{"formula": "B₄P₂AsSb", "sg": "R3m", "xc": "PBE", "hole mass (harmonic mean over directions) [m_e]": 0.299, "shear modulus (Hill average) [GPa]": 121.3, "Young's modulus (Hill average) [GPa]": 278.8, "elastic constant C11 [GPa]": 302.3, "elastic constant C12 [GPa]": 50.85}
{"formula": "GaAl3O6", "sg": "Cm", "case": "+1.6% uniaxial strain along [001]", "xc": "PBE", "hole mass (harmonic mean over directions) [m_e]": 3.296}
{"formula": "HfZnF₆", "sg": "Fm3̄m", "xc": "PBEsol", "remark": "doubtful", "hole mass (harmonic mean over directions) [m_e]": 1.176}
{"formula": "BiSbSeTe₂", "case": "2D sheet", "xc": "PBEsol", "hole mass (harmonic mean over directions) [m_e]": 0.276}
{"formula": "t-hafnium oxide", "xc": "PBEsol", "remark": "doubtful", "hole mass (harmonic mean over directions) [m_e]": 1.264}
{"formula": "Cs₆OCl₄", "sg": "R3̄c", "case": "uniaxial strain ε = +2% along [0001]", "xc": "LDA", "hole mass (harmonic mean over directions) [m_e]": 5.016}
{"formula": "zinc-blende gallium nitride", "case": "(110) in-plane biaxial strain of +1%", "experiment": "unstrained GaN (wurtzite, P63mc): hole mass = 0.8 m_e (approximate)", "xc": "PBEsol", "hole mass (harmonic mean over directions) [m_e]": 0.343, "energy relative to the unstrained cell [meV/atom]": 2.757, "mean in-plane stress, positive in tension [GPa]": 3.976}
{"formula": "ordered Ga₀.₅Al₀.₅Sb", "sg": "P4̄m2", "xc": "PBE", "hole mass (harmonic mean over directions) [m_e]": 0.067}